amorphous In-Ga-O with In:Ga = 1:5, O atom (bonded to 1 In and 2 Ga; 3.33 Å from the defect) at an O vacancy (charge +2; the missing O was bonded to 1 In and 2 Ga; nearest metals In at 1.9 Å, Ga at 2.0 Å, Ga at 2.6 Å, Ga at 2.7 Å and In at 3.3 Å)
functional: r2SCAN
remark: such values missed their lab check; a learned potential made the glass; includes a lasting rearrangement of the glass
¹⁷O QCC (C_Q): 5.95 MHz
electric-field-gradient (EFG) asymmetry η: 0.04

amorphous Ga-Zn-O with Ga:Zn = 5:1, O atom (bonded to 2 Ga and 1 Zn; 3.25 Å from the defect) at interstitial H (charge +1; as a hydroxyl; nearest metals Ga at 2.5 Å, Ga at 2.6 Å, Ga at 2.6 Å, Ga at 2.7 Å and Ga at 3.3 Å)
functional: LAK on r2SCAN geometries
remark: such values missed their lab check; a learned potential made the glass; includes a lasting rearrangement of the glass
¹⁷O QCC (C_Q): 5.83 MHz

amorphous In-Ga oxide (In:Ga = 3:1), O atom (bonded to 4 In at 2.15 to 2.23 Å), defect-free, quenched sample 7
functional: r2SCAN with semicore states
remark: such values missed their lab check; a learned potential made the glass
¹⁷O QCC (C_Q): -2.17 MHz

amorphous In-Ga-O with In:Ga = 1:2, O atom (bonded to 1 In and 2 Ga; 2.78 Å from the defect) at an O vacancy (charge 0; the missing O was bonded to 3 In and 1 Ga; nearest metals In at 1.7 Å, Ga at 2.1 Å, In at 2.3 Å, In at 2.4 Å and Ga at 3.0 Å)
functional: HSE06 on r2SCAN geometries
remark: such values missed their lab check; a learned potential made the glass; the sign means little, as η is near 1
¹⁷O QCC (C_Q): 4.48 MHz

amorphous In-Ga-O with In:Ga = 2:1, O atom (bonded to 4 In; 3.85 Å from the defect) at interstitial H (charge +1; as a hydroxyl; nearest metals Ga at 2.4 Å, In at 2.6 Å, Ga at 2.8 Å, Ga at 2.9 Å and In at 3.0 Å)
functional: HSE06 on r2SCAN geometries
remark: such values missed their lab check; a learned potential made the glass; the sign means little, as η is near 1
¹⁷O QCC (C_Q): -1.68 MHz

amorphous indium gallium zinc oxide with an atomic ratio of In:Ga:Zn = 1:3:6, O atom (neighbours Zn at 1.92 Å (which has 4 O), Zn at 2.00 Å (5 O), In at 2.02 Å (4 O); 2.41 Å from the defect) at an O vacancy with one H 2.9 Å away (charge -1; as H on metal; the missing O was bonded to 1 Ga and 2 Zn; the metals nearest to the vacant site are Ga at 1.5 Å, Zn at 1.7 Å, Zn at 1.8 Å, Zn at 2.7 Å and Ga at 3.3 Å)
functional: LAK on r2SCAN geometries
remark: such values missed their lab check; a learned potential made the glass; metals trap two of the electrons, and in HSE06 such forms are almost never as stable as charge +1
¹⁷O QCC (C_Q): -4.69 MHz
electric-field-gradient (EFG) asymmetry η: 0.78

amorphous In-Ga-Zn oxide (In:Ga:Zn = 3:2:1), O atom (bonded to 3 In and 1 Ga; 2.79 Å from the defect) at an O vacancy holding one H (charge +1; as H on metal; the missing O was bonded to 1 In, 1 Ga and 1 Zn; nearest metals Ga at 1.7 Å, In at 2.0 Å, Zn at 3.2 Å, Ga at 3.2 Å and In at 3.7 Å)
functional: HSE06 on r2SCAN geometries
remark: such values missed their lab check; a learned potential made the glass; includes a lasting rearrangement of the glass
¹⁷O QCC (C_Q): 2.68 MHz

amorphous In-Zn-O with In:Zn = 5:1, O atom (bonded to 2 In and 2 Zn; 1.72 Å from the defect) at an O vacancy (charge +2; the missing O was bonded to 3 In and 1 Zn; nearest metals Zn at 1.3 Å, In at 2.3 Å, In at 2.4 Å, In at 2.9 Å and Zn at 3.2 Å)
functional: r2SCAN
remark: such values missed their lab check; a learned potential made the glass; includes a lasting rearrangement of the glass
¹⁷O QCC (C_Q): 2.43 MHz
electric-field-gradient (EFG) asymmetry η: 0.89

amorphous In-Zn oxide (In:Zn = 1:2), O atom (bonded to 2 In and 2 Zn at 1.94 to 2.17 Å), defect-free, quenched sample 3
functional: r2SCAN with semicore states
remark: such values missed their lab check; a learned potential made the glass
¹⁷O QCC (C_Q): -1.70 MHz

amorphous Ga-Zn-O with Ga:Zn = 1:5, O atom (bonded to 4 Zn at 1.94 to 2.02 Å), no defects, quench #3
functional: r2SCAN with semicore states
remark: such values missed their lab check; a learned potential made the glass
¹⁷O QCC (C_Q): -1.29 MHz

amorphous indium gallium zinc oxide with an atomic ratio of In:Ga:Zn = 1:4:1, O atom (bonded to 3 Ga; 2.89 Å from the defect) at an O vacancy holding one H (charge +1; as H on metal; the missing O was bonded to 2 Ga and 1 Zn; nearest metals Ga at 1.7 Å, Ga at 2.2 Å, Zn at 2.7 Å, Ga at 2.9 Å and Ga at 3.5 Å)
functional: HSE06 on r2SCAN geometries
remark: such values missed their lab check; a learned potential made the glass
¹⁷O QCC (C_Q): 6.53 MHz

amorphous In-Ga-O with In:Ga = 1:1, O atom (bonded to 1 In and 2 Ga; 3.30 Å from the defect) at an O vacancy with one H 2.5 Å away (charge -1; as H on metal; the missing O was bonded to 3 In; the metals nearest to the vacant site are In at 1.6 Å, In at 1.9 Å, In at 2.2 Å, Ga at 3.2 Å and In at 3.5 Å)
functional: r2SCAN
remark: such values missed their lab check; a learned potential made the glass; metals trap two of the electrons, and in HSE06 such forms are almost never as stable as charge +1
¹⁷O QCC (C_Q): 6.21 MHz
electric-field-gradient (EFG) asymmetry η: 0.21

glassy In$_2$O$_3$, O atom (bonded to 4 In at 2.10 to 2.49 Å) (the higher in coupling of 2 such), no defects, quench #6
functional: LAK on r2SCAN geometries
remark: such values missed their lab check; a learned potential made the glass
¹⁷O QCC (C_Q): 3.14 MHz

amorphous In-Zn oxide (In:Zn = 1:1), O atom (bonded to 3 In and 1 Zn at 1.99 to 2.34 Å), defect-free, quenched sample 5
functional: r2SCAN with semicore states
remark: such values missed their lab check; a learned potential made the glass
¹⁷O QCC (C_Q): -2.52 MHz

amorphous Ga-Zn-O with Ga:Zn = 1:1, O atom (bonded to 2 Ga and 1 Zn at 1.82 to 1.94 Å) (the lower in coupling of 2 such), no defects, quench #7
functional: LAK on r2SCAN geometries
remark: such values missed their lab check; a learned potential made the glass
¹⁷O QCC (C_Q): 3.76 MHz

amorphous Ga-Zn oxide (Ga:Zn = 1:2), O atom (bonded to 1 Ga and 3 Zn; 3.66 Å from the defect) at interstitial H (charge +1; as a hydroxyl; nearest metals Ga at 2.5 Å, Zn at 2.6 Å, Zn at 2.7 Å, Ga at 2.8 Å and Zn at 3.0 Å)
functional: r2SCAN
remark: such values missed their lab check; a learned potential made the glass; includes a lasting rearrangement of the glass
¹⁷O QCC (C_Q): 4.93 MHz
electric-field-gradient (EFG) asymmetry η: 0.24

amorphous InGaZnO$_4$ generated with a cooling rate of 270 K/ps, O atom (bonded to 2 Ga and 1 Zn; 3.71 Å from the defect) at an O vacancy with one H 2.1 Å away (charge -1; as H on metal; the missing O was bonded to 1 Ga and 3 Zn; the metals nearest to the vacant site are Ga at 1.7 Å, Zn at 1.8 Å, Zn at 2.0 Å, Zn at 2.6 Å and Zn at 2.7 Å)
functional: HSE06 on r2SCAN geometries
remark: such values missed their lab check; a learned potential made the glass; it may ionize in a larger cell; metals trap two of the electrons, and in HSE06 such forms are almost never as stable as charge +1; includes a lasting rearrangement of the glass
¹⁷O QCC (C_Q): 3.80 MHz

amorphous indium gallium zinc oxide with an atomic ratio of In:Ga:Zn = 2:3:1, O atom (bonded to 4 In; to 3 In without the defect; 3.58 Å from the defect) at interstitial H (charge +1; as a hydroxyl; nearest metals Zn at 2.5 Å, In at 2.7 Å, Zn at 2.7 Å, In at 2.8 Å and Ga at 3.1 Å)
functional: r2SCAN
remark: such values missed their lab check; a learned potential made the glass; includes a lasting rearrangement of the glass
¹⁷O QCC (C_Q): 3.42 MHz
electric-field-gradient (EFG) asymmetry η: 0.61

amorphous In-Zn oxide (In:Zn = 2:1), O atom (bonded to 3 In and 1 Zn; 3.47 Å from the defect) at an O vacancy (charge +2; the missing O was bonded to 2 In and 1 Zn; nearest metals Zn at 1.5 Å, In at 2.1 Å, Zn at 2.7 Å, In at 2.9 Å and Zn at 3.1 Å)
functional: r2SCAN
remark: such values missed their lab check; a learned potential made the glass; the sign means little, as η is near 1
¹⁷O QCC (C_Q): 2.51 MHz
electric-field-gradient (EFG) asymmetry η: 0.94

amorphous indium gallium zinc oxide with an atomic ratio of In:Ga:Zn = 2:1:2, O atom (bonded to 1 In and 3 Zn at 1.95 to 2.20 Å), no defects, quench #7
functional: LAK on r2SCAN geometries
remark: such values missed their lab check; a learned potential made the glass; the sign means little, as η is near 1
¹⁷O QCC (C_Q): 2.45 MHz

amorphous Ga-Zn oxide (Ga:Zn = 2:1), O atom (bonded to 1 Ga and 2 Zn; 3.78 Å from the defect) at interstitial H (charge +1; as a hydroxyl; nearest metals Zn at 2.4 Å, Ga at 2.5 Å, Ga at 2.8 Å, Ga at 2.8 Å and Ga at 2.9 Å)
functional: HSE06 on r2SCAN geometries
remark: such values missed their lab check; a learned potential made the glass; includes a lasting rearrangement of the glass; the sign means little, as η is near 1
¹⁷O QCC (C_Q): 4.02 MHz

amorphous indium gallium zinc oxide with an atomic ratio of In:Ga:Zn = 4:2:3, O atom (bonded to 2 In and 1 Zn; 2.97 Å from the defect) at an O vacancy (charge 0; the missing O was bonded to 1 In, 1 Ga and 2 Zn; nearest metals Ga at 1.5 Å, Zn at 1.7 Å, Zn at 2.1 Å, In at 2.4 Å and Zn at 3.4 Å)
functional: HSE06 on r2SCAN geometries
remark: such values missed their lab check; a learned potential made the glass
¹⁷O QCC (C_Q): 5.44 MHz

amorphous indium gallium zinc oxide with an atomic ratio of In:Ga:Zn = 5:1:6, O atom (bonded to 2 In and 2 Zn; 2.86 Å from the defect) at an O vacancy holding two H (charge +2; as one H on metal and a hydroxyl; the missing O was bonded to 4 Zn; nearest metals Zn at 1.9 Å, Zn at 1.9 Å, Zn at 2.0 Å, Zn at 2.0 Å and Ga at 3.6 Å)
functional: HSE06 on r2SCAN geometries
remark: such values missed their lab check; a learned potential made the glass; the sign means little, as η is near 1
¹⁷O QCC (C_Q): -4.39 MHz

glassy Ga$_2$O$_3$, O atom (bonded to 3 Ga; 2.07 Å from the defect) at an O vacancy (charge +2; the missing O was bonded to 3 Ga; nearest metals Ga at 1.7 Å, Ga at 2.0 Å, Ga at 2.8 Å, Ga at 3.3 Å and Ga at 3.3 Å)
functional: LAK on r2SCAN geometries
remark: such values missed their lab check; a learned potential made the glass; includes a lasting rearrangement of the glass
¹⁷O QCC (C_Q): 5.92 MHz

amorphous indium gallium zinc oxide with an atomic ratio of In:Ga:Zn = 4:1:1, O atom (bonded to 2 In and 1 Zn at 1.94 to 2.13 Å), no defects, quench #5
functional: r2SCAN with semicore states
remark: such values missed their lab check; a learned potential made the glass; the sign means little, as η is near 1
¹⁷O QCC (C_Q): 4.82 MHz